Simulation summary

| Compound | Space group | System | Functional | Remark | Result |
|---|---|---|---|---|---|
| MgMnSn₄ | Fmmm | neutral Mn monovacancy (V_Mn), calculated in a cell of 24 atoms | DFT (LDA) | - | average DOS within approximately ±0.4 eV of the Fermi level 0.614 states/eV per atom; spin polarization around the Fermi energy -5.02 %; net spin magnetization integrated over the cell 2.385 μ_B; maximum local spin moment 2.534 μ_B |
| LaMnOTe₂ | C2/m | I substituting for Te (I_Te) (3-fold site), 1 in every 12 substituted | r²SCAN+rVV10 | not the ground state | average DOS within approximately ±0.4 eV of the Fermi level 0.214 states/eV per atom; net spin magnetization integrated over the cell 25.67 μ_B; maximum local spin moment 4.177 μ_B |
| ScInAl | P6̄m2 | - | hybrid DFT (HSE06) | - | average DOS within approximately ±0.4 eV of the Fermi level 0.353 states/eV per atom |
| Fe₃IrSi₄ | R3 | - | optB88-vdW | - | average DOS within approximately ±0.4 eV of the Fermi level 0.704 states/eV per atom; spin polarization around the Fermi energy 5.63 %; maximum local spin moment 0.475 μ_B |
| Au₂CuSnTe₄ | I4̄2m | - | OFR2 | - | average DOS within approximately ±0.4 eV of the Fermi level 0.415 states/eV per atom |
| PdNF | P1̄ | O substituting for F (O_F), 1 in every 12 substituted | DFT (PBEsol) | - | average DOS within approximately ±0.4 eV of the Fermi level 0.308 states/eV per atom |
| BaPtBi₃ | P1 | La substituting for Ba (La_Ba), 1 in every 6 substituted | HSEsol | - | average DOS within approximately ±0.4 eV of the Fermi level 0.390 states/eV per atom |
| ScFeC₂ | P4/nmm | Ni substituting for Fe (Ni_Fe), 1 in every 8 substituted | DFT (PBEsol) | - | average DOS within approximately ±0.4 eV of the Fermi level 0.468 states/eV per atom; spin polarization around the Fermi energy -32.63 %; net spin magnetization integrated over the cell 4.699 μ_B; maximum local spin moment 1.210 μ_B |
| permingeatite (Cu₃SbSe₄) | - | P substituting for Sb (P_Sb), 1 in every 4 substituted | DFT (PBEsol) | - | average DOS within approximately ±0.4 eV of the Fermi level 0.347 states/eV per atom |
| RuN2 | Pnnm | - | r²SCAN+SOC | - | average DOS within approximately ±0.4 eV of the Fermi level 0.428 states/eV per atom |
| BaCaTa2O6 | P4/mmm | neutral F interstitial, 30-atom cell | DFT (PBEsol) | - | average DOS within approximately ±0.4 eV of the Fermi level 0.222 states/eV per atom |
| Ta₄Cr₇Mo | C222₁ | intermediate defect pair | hybrid DFT (HSE06) | - | average DOS within approximately ±0.4 eV of the Fermi level 0.628 states/eV per atom |
| Pt₃Ni | P6̄m2 | neutral antisite Ni on the Pt sublattice (Ni_Pt) (next to 12 Pt), calculated in a cell of 36 atoms | r²SCAN+rVV10 | doubtful: the run may have ended in a false, metastable or unconverged electronic or spin state | average DOS within approximately ±0.4 eV of the Fermi level 1.130 states/eV per atom; spin polarization around the Fermi energy -47.63 %; net spin magnetization integrated over the cell 18.36 μ_B; maximum local spin moment 1.122 μ_B |
| trigonal GdH₃ | - | - | hybrid DFT (HSE06) | - | average DOS within approximately ±0.4 eV of the Fermi level 0.006 states/eV per atom; maximum local spin moment 6.901 μ_B |
| CsCl-type RhIn | Pm-3m | - | vdW-DF-cx | - | average DOS within approximately ±0.4 eV of the Fermi level 0.515 states/eV per atom |
| Ti₂FePd₉ | P4/mmm | - | DFT (r2SCAN) | - | average DOS within approximately ±0.4 eV of the Fermi level 0.471 states/eV per atom; spin polarization around the Fermi energy -17.79 %; maximum local spin moment 3.668 μ_B |
| Ba₂Ag₃ZnAl₄ | P4̄m2 | - | DFT (PBEsol) | - | average DOS within approximately ±0.4 eV of the Fermi level 0.630 states/eV per atom |
| La₂ZnO₂ | I4/mmm | S substituting for O (S_O), 1 in every 10 substituted | DFT (r2SCAN) | - | average DOS within approximately ±0.4 eV of the Fermi level 0.448 states/eV per atom |
| Pt₆Ni₅Al | C2/m | Ir substituting for Pt (Ir_Pt) (next to 1 Al, 7 Ni and 4 Pt), 16.7% Ir-doped | DFT (PBEsol) | - | average DOS within approximately ±0.4 eV of the Fermi level 1.400 states/eV per atom; spin polarization around the Fermi energy -10.65 %; net spin magnetization integrated over the cell 1.784 μ_B; maximum local spin moment 0.431 μ_B |
| Zr₃Nb₂Ge₃ | P6₃/mcm | Sn substituting for Ge (Sn_Ge), 1 in every 12 substituted | r²SCAN+SOC | - | average DOS within approximately ±0.4 eV of the Fermi level 0.546 states/eV per atom |
| Pt₂Mg₃ | C2/m | - | SG4 | - | average DOS within approximately ±0.4 eV of the Fermi level 0.374 states/eV per atom |
| HfPtNiZn | F4̄3m | Ti substituting for Hf (Ti_Hf), 25% Ti-doped | hybrid DFT (HSE06) | - | average DOS within approximately ±0.4 eV of the Fermi level 0.461 states/eV per atom |
| Ca3Cu2O4Br2 | I4/mmm | Cl substituting for Br, 25% Cl | DFT (LDA) | - | average DOS within approximately ±0.4 eV of the Fermi level 0.149 states/eV per atom |
| Zr₃RuAl₃Ge₂ | P31m | In substituting for Ge (In_Ge), 1 in every 6 substituted | MS2 | - | average DOS within approximately ±0.4 eV of the Fermi level 0.518 states/eV per atom |
| Ru₂CoNi₂Al₃ | R3m | neutral Ru monovacancy (V_Ru) (14-fold site), calculated in a cell of 32 atoms | DFT (PBEsol) | - | average DOS within approximately ±0.4 eV of the Fermi level 0.774 states/eV per atom; spin polarization around the Fermi energy -36.48 %; net spin magnetization integrated over the cell 8.845 μ_B; maximum local spin moment 1.634 μ_B |
| Hf₄RuRh | P4/mmm | - | rVV10 | - | average DOS within approximately ±0.4 eV of the Fermi level 0.888 states/eV per atom |
| SnGe₁₁ | Pm | - | hybrid DFT (HSE06) | - | average DOS within approximately ±0.4 eV of the Fermi level 0.018 states/eV per atom |
| Ti₂WAl | P4/mmm | Ga substituting for Al (Ga_Al), 1 in every 8 substituted | hybrid DFT (HSE06) | - | average DOS within approximately ±0.4 eV of the Fermi level 0.428 states/eV per atom |
| NaRuBi₂O₆ | R3 | N substituting for O (N_O) (3-fold site), 1 in every 18 substituted | BLYP | - | average DOS within approximately ±0.4 eV of the Fermi level 0.423 states/eV per atom |
| ordered Mg₁.₅Zn₀.₅ScAu | P4̄m2 | - | DFT (PBEsol) | - | average DOS within approximately ±0.4 eV of the Fermi level 0.493 states/eV per atom |
| B2 CoFe | - | W substituting for Co (W_Co), 1 in every 16 substituted | DFT (r2SCAN) | - | average DOS within approximately ±0.4 eV of the Fermi level 0.441 states/eV per atom; spin polarization around the Fermi energy -36.14 %; net spin magnetization integrated over the cell 74.11 μ_B; maximum local spin moment 3.120 μ_B |
| ordered TiTa₀.₅Nb₀.₅Co₆ | P4/mmm | - | DFT (PBEsol) | - | average DOS within approximately ±0.4 eV of the Fermi level 1.244 states/eV per atom |